GaSrSb (space group Pnma, orthorhombic) by r2SCAN+rVV10 -> permittivity at 633 nm (ε1) 11, permittivity at 633 nm (ε2) 16
Al3Mg9Ba (space group C2/m, monoclinic) by DFT-r2SCAN -> permittivity at 633 nm (ε1) -24, permittivity at 633 nm (ε2) 22
Al3Ca (space group R-3m, rhombohedral) by DFT-r2SCAN -> permittivity at 633 nm (ε1) -13, permittivity at 633 nm (ε2) 25
MnCoZn (space group I4mm) by DFT-r2SCAN -> permittivity at 633 nm (ε1) 9.7, permittivity at 633 nm (ε2) 16
PdAuSb4 (space group P21/c) by DFT-r2SCAN -> permittivity at 633 nm (ε1) -0.04, permittivity at 633 nm (ε2) 35
Cd16Au7Na6 (space group Fm-3m, cubic) by DFT-r2SCAN -> permittivity at 633 nm (ε1) -18, permittivity at 633 nm (ε2) 18
Pd2La2Si (space group Immm, orthorhombic) by DFT-r2SCAN -> permittivity at 633 nm (ε1) 4.5, permittivity at 633 nm (ε2) 19
SnZnAu5 (space group P4/mmm, tetragonal) by DFT-r2SCAN -> permittivity at 633 nm (ε1) -21, permittivity at 633 nm (ε2) 15